Simulation summary

Er2Mg3Ru [P4/mmm] by r2SCAN → ρa(300 K) 9.5 μΩ·cm, ρ (I ∥ c) at 300 K 9.7 μΩ·cm
TbAl2Ge2 [P-3m1, #164] by r2SCAN → ρa(300 K) 13 μΩ·cm, ρ (I ∥ c) at 300 K 110 μΩ·cm
LiNb2O5 [Cmcm, #63] by r2SCAN → ρa(300 K) 27 μΩ·cm, electrical resistivity along the b axis at 300 K 3600 μΩ·cm, ρ (I ∥ c) at 300 K 440 μΩ·cm
Pt2Te [P6_3/mmc, #194] by r2SCAN → ρa(300 K) 18 μΩ·cm, ρ (I ∥ c) at 300 K 12 μΩ·cm
Sr2Cu3AlGe4 [P-4m2, #115] by r2SCAN → ρa(300 K) 15 μΩ·cm, ρ (I ∥ c) at 300 K 68 μΩ·cm
Hf2GaC [P6_3/mmc, #194] by r2SCAN → ρa(300 K) 14 μΩ·cm, ρ (I ∥ c) at 300 K 74 μΩ·cm
Y2Ir2Cu [Immm, #71] by r2SCAN → ρa(300 K) 35 μΩ·cm, electrical resistivity along the b axis at 300 K 33 μΩ·cm, ρ (I ∥ c) at 300 K 34 μΩ·cm
HoNiSi2 [Cmcm, #63] by r2SCAN → ρa(300 K) 16 μΩ·cm, electrical resistivity along the b axis at 300 K 30 μΩ·cm, ρ (I ∥ c) at 300 K 14 μΩ·cm